Simulation summary

| Compound | Space group | Functional | Remark | Density of states within about 0.4 eV of the Fermi level [states/eV per atom] |
|---|---|---|---|---|
| V$_{2}$Ru | P-3m1, #164 | HSE03 | doubtful: the average over energy may be far from the value at the Fermi level itself, and can even change the other way | 0.463 |
| cubic perovskite BaMoO$_{3}$ | Pm-3m, #221 | optB88-vdW | - | 0.414 |